Computed values

Si₂Ge≡Ge• centre near the SiO2/relaxed Si0.5Ge0.5(001) interface, 0.9 Å into the Si0.5Ge0.5 from interface 1, total charge 0, reaction: Ge• + HF → Ge-F + H; r2SCAN + transition-state theory with a kT/h prefactor (remark: one path at one site in one model; the released atom ends up bonded, not free; not checked against measurements); order of magnitude, log10(k/s⁻¹), of the forward rate with zero-point vibrational energy correction at 125 °C 0.3; order of magnitude, log10(k/s⁻¹), of the forward rate with zero-point vibrational energy correction at 400 °C 5.7
baddeleyite (ZrO2), H_{i}–F_{i} complex, charge +1, spin 1/2, about C1 symmetry, nucleus: Zr with 7 O at 2.06 to 2.33 Å and 1 F at 2.25 Å, 2.23 Å from the atom with the most spin; r2SCAN on HSE06 geometries (remark: the isotropic part lacks core polarization; in a test radical the isotropic part was over 25% off the all-electron value); Zr-91 spin-dipolar hyperfine constant A_dip (A∥ = A_iso + 2A_dip) -1.31 MHz